[PBEsol on HSE06 geometries] 4H-silicon carbide, Ru at the Si position (RuSi), 4H polytype, charge -1, spin 1/2, on the hexagonal site of Si, about Cs symmetry, nucleus: Ru with 4 C at 2.00 to 2.07 Å, part of the defect and with the most spin (remark: not checked against measurements): quadrupole coupling eQVzz/h of ¹⁰¹Ru = -188 MHz
[PBEsol] a-Ti72C18N10, amorphized by a melt-quench cycle (remark: a learned potential made the glass): shortest distance from N to the nearest N = 2.59 Å, shortest distance from N to the nearest C = 2.61 Å, shortest distance from N to the nearest Ti = 1.90 Å, shortest distance from C to the nearest C = 2.72 Å, shortest distance from C to the nearest Ti = 1.98 Å, shortest distance from Ti to the nearest Ti = 2.42 Å
[r2SCAN] Mo (molybdenum) (Im-3m, #229), Al_Mo–Cl_Mo defect pair, 2.85 Å pair in a 108-site cell, parent sites 3.15 Å apart, 4 host atoms common to both first shells (remark: this method missed its lab check on indium's pairs in Cu and Ag; may not be converged with the k-mesh): binding energy (positive if they attract) = -0.045 eV
[r²SCAN molecular dynamics] fluorinated rutile GeO2(110), with 5.6 terminal F and 5.6 bridging F per nm², recoil ejection of F from the surface, kick along the outward normal to the F atom, which has 1 F-Ge bond to the surface and is outermost, 1.07 nm² cell at 0 K (remark: not checked against measurements): outward kinetic energy left to the F once it has escaped (estimated after a recoil of 5.418 eV) = 0.16 eV, outward kinetic energy left to the F once it has escaped (estimated after a recoil of 7.229 eV) = 2.09 eV
[ωB97M-V/SMD//B3LYP-D4] Ge-Ge bond oxidation by aqueous H2SO5 in wet etching of germanium (modeled as a Ge(GeH3)2(OH)-GeH3 cluster), 3 extra explicit H2O, preassociated etchant at 1 mol/L, concerted oxidation (remark: this method missed its lab check; B3LYP-D4 and ωB97M-V disagree, so the saddle may be misplaced; probably too high, as this functional overestimates saddles with a long O-O bond; ωB97M-V's barriers for Ge and SiGe are far above those from measured etch rates): gas-phase electronic part of the Gibbs energy barrier at 25 °C = 33.9 kJ/mol, continuum solvation part of the Gibbs energy barrier at 25 °C = 19.7 kJ/mol, zero-point part of the Gibbs energy barrier at 25 °C = -0.8 kJ/mol, thermal enthalpy part of the Gibbs energy barrier at 25 °C = 2.4 kJ/mol, entropic (-TΔS) part of the Gibbs energy barrier at 25 °C = 52.5 kJ/mol
[PBEsol] layered Ruddlesden-Popper perovskite Ba5Sn4O13, fully relaxed, space group I4/mmm, axes of the ideal Ruddlesden-Popper cell with a ≤ b (remark: the same calculation in PBEsol on the r2SCAN+rVV10 structure missed its lab check; its symmetry isn't settled): optical permittivity along a = 4.73, optical permittivity along b = 4.73, optical permittivity along c = 4.77
[rev-vdW-DF2] Al(C2H5)3 adsorbed on Al-terminated Al3Ta(110) precovered with 17.2 Al per nm², 1.4 nm² cell (remark: this method missed its lab check on clean surfaces): adsorption energy (negative if bound) = -0.96 eV
[optB88-vdW//rev-vdW-DF2] splitting of adsorbed SiBr2Cl2 into adsorbed SiBrCl2 and one bromine adatom on the silicon-terminated (210) face of HfSi (axis lengths b < c < a) (remark: the same calculation in rev-vdW-DF2 missed its lab check): activation barrier from the adsorbed reactant = 0.18 eV, energy of the transition state relative to the gas-phase reactant = -0.74 eV
[RPBE on rescaled r²SCAN geometries] Mo2C (dimolybdenum carbide) (Pbcn, #60), N interstitial defect (N_i), lowest-energy site, N referenced to NH3 with H2 as by-product (remark: not checked against measurements; the lowest interstitial has a host atom off its site, which may take a high barrier to reach; in the undisturbed crystal it would dissolve less, bind to vacancies more strongly and perhaps move faster): solution energy (without zero-point energy) = 1.92 eV, solution energy (with zero-point energy from r2SCAN) = 1.51 eV
[RPBE ΔSCF on r²SCAN+rVV10 geometries] pristine rhodium (111) substrate, surface Rh atom (bonded to 9 Rh, and to N of the adsorbate; 0.1 Å above the adsorbate-free surface's top heavy atom; one of 3 alike) beside the adsorbed product of the step NMe2* → NMe* + CH3* (earlier: NMe2 is adsorbed alone), surface concentration Γ = 1.01 nm⁻² (remark: its lab check passed, but had no case like this; the product may have lower forms): core-level Rh 3d5/2 binding energy (from the Fermi level, calibrated to one measured line) = 307.18 eV, core-level Rh 3d5/2 binding-energy shift (relative to the substrate's own line) = -0.04 eV
[HISS] •N≡Ga2Al center near the Si3N4 interface with polar Al0.25Ga0.75N surfaces, 0.9 Å into the Al0.25Ga0.75N from interface 2, the N face, (000-1), of Al0.25Ga0.75N against Si3N4, total charge +1, reaction: N-H + H on an anion → bare N + H2 (remark: one path at one site in one model; not checked against measurements): energy of the initial state relative to the neutral dangling bond alone, H2 in the gas and a hole at the valence edge of Al0.25Ga0.75N = -6.68 eV
[HSE06 on r²SCAN geometries] amorphous Si3N4 with one added Au atom, averaged over the lowest-energy site in each cell (remark: not checked against measurements; a learned potential made the glass; the guest binds to a flaw of the glass in some cells): transition level above valence band (+1/-1) = 2.26 eV
[RPBE on r²SCAN geometries] amorphous Ta50Si20N30 with one added Ge atom, seeded in the largest open-volume sites and relaxed, site-averaged (remark: not checked against measurements; a learned potential made the glass; the glass settled further at some sites): solution energy (against bulk Ge) = 0.88 eV
[r²SCAN+rVV10] hydroxylated monoclinic HfO2(-111), with 2.3 terminal OH and 2.3 bridging OH per nm², reaction O-GaMe2* + H2O → O-GaMe(OH)* + CH4 (co-reactant's ligand exchange; following O-H* + GaMe3 → O-GaMe2* + CH4; the grafted Ga is bonded to one O and one OH of the surface), 1.31 nm² cell: H-C distance at the transition state (a bond that the reaction forms) = 1.32 Å, Ga-O distance at the transition state (a bond that the reaction forms) = 3.09 Å, O-H distance at the transition state (a bond that the reaction breaks) = 1.33 Å, Ga-C distance at the transition state (a bond that the reaction breaks) = 2.20 Å, lower bound on the transition state's imaginary frequency = 965 cm-1
[HSE06] an As dangling bond (backed by two Ga) near the interface of Al2O3 on As-terminated GaAs(001), 0.7 Å into the GaAs from interface 1, the upper As-terminated (001) face of GaAs against Al2O3, total charge 0, reaction: As-H → bare As + H on a nearby anion (remark: one path at one site in one model; not checked against measurements): forward barrier = 1.47 eV
[r²SCAN+rVV10] polar orthorhombic (Pca21) ZrO2 with uncompensated vacancies on 1.56% of the O sites, (111) film at 0% biaxial strain, Zr32O63 cell, uniform polarization reversal through the tetragonal structure: mean travel of the anions relative to the cations = 0.594 Å, effective charge of an anion over its travel = -1.97 e
[PBEsol (partly with r²SCAN force constants) + T-matrix and Boltzmann transport] corundum (alumina), Fe interstitial defect (Fe_i), within the relaxation time approximation at 300 K, 1 × 10^20 defects per cm^3, each with charge +1 and 3 unpaired electrons, no scattering by free carriers (remark: the same calculation in r2SCAN missed its lab check on dopants that give free carriers; the defect's scattering is probably a little low; leaves out scattering by the defect's spin or reorientation; sensitive to a small gap between the defect's levels): phonon frequency (below which 50% of the heat is carried) = 4.0 THz, phonon mean free path (below which 50% of the heat is carried) = 44 nm
[DD-PBE0 on HSE06 geometries] c-boron nitride, Ni at the B position (NiB), charge 0, spin 3/2, about Td symmetry, nucleus: Ni with 4 N at 1.79 Å, part of the defect and with the most spin (remark: not checked against measurements): quadrupole coupling eQVzz/h of ⁶¹Ni = 0.00 MHz
[RPBE on r²SCAN+rVV10 geometries] shorted capacitor of wurtzite Al0.67Sc0.33N (0001) on Mo(110) and under Ru(0001), 8 cation planes thick, ordered alloy with zigzag chains of the rarer cation, bcc Mo and hcp Ru strained to fit the film, abrupt single-domain model, polarized away from the top interface (remark: not checked against measurements): out-of-plane electric field in the film (negative if it opposes the polarization) = -1.0 MV/cm
[r2SCAN] Al8SbAs7 (F-43m, #216), Fe at the Al position (FeAl), site 16e of an ordered alloy, neighbours 3×As and 1×Sb, ⟨d⟩ = 2.49 Å: unpaired electrons (charge 0) = 5, unpaired electrons (charge -1) = 4, local moment on the Fe atom (charge 0, in its PAW sphere) = 3.56 μB, local moment on the Fe atom (charge -1, in its PAW sphere) = 3.26 μB
[transition-state theory with Eckart tunneling on ωB97M-V//ωB97X-D3(BJ)] gas-phase abstraction Cu(P(CH3)3)(acac) + Cl → Cu(CH3C(O)CHC(CH2)O)(P(CH3)3) + HCl, acac: acetylacetonate (remark: not checked against measurements; overstated, as the saddle lies below the reactants; the pair may be trapped as a complex): log10 of the reaction probability per collision (100 °C, high-pressure limit) = -0.7, log10 of the reaction probability per collision (200 °C, high-pressure limit) = -1.1, log10 of the reaction probability per collision (300 °C, high-pressure limit) = -1.3, log10 of the reaction probability per collision (400 °C, high-pressure limit) = -1.5
[binary-encounter-Bethe (BEB) theory on G0W0 levels//ωB97X-D3(BJ)] gaseous TiF4(CO), name: carbonyltetrafluorotitanium (remark: not checked against measurements): total electron-impact ionization cross section at 15 eV = 0.0158 Å², total electron-impact ionization cross section at 20 eV = 1.43 Å², total electron-impact ionization cross section at 30 eV = 4.65 Å², total electron-impact ionization cross section at 50 eV = 8.11 Å², total electron-impact ionization cross section at 70 eV = 9.66 Å², total electron-impact ionization cross section at 100 eV = 10.4 Å²
[r²SCAN ΔSCF on r²SCAN+rVV10 geometries] clean anatase TiO2(101), surface Ti atom (bonded to 5 O, and to Cl of the adsorbate; 0.8 Å below the adsorbate-free surface's top heavy atom; one of 3 alike) beside intact adsorbed ZrCl4, surface concentration Γ = 0.86 nm⁻² (remark: its lab check passed, but had no case like this; less sure, as electrons probably drifted into a level that the hole pulls down; less sure for a transition metal in a compound): core-level Ti 2p3/2 binding-energy shift (relative to the substrate's own line) = -0.01 eV, final-state (screening) part of the Ti 2p3/2 shift (relative to the substrate's own line) = -0.01 eV
[r2SCAN] Ge-Ce co-doped Pbcn Hf0.5Zr0.5O2 (3.12 cat.% Ge, 3.12 cat.% Ce), σ = 0, single SQS configuration, Hf15Zr15GeCeO64 (remark: not checked against measurements): energy relative to the polar Pca21 phase = 36.0 meV per formula unit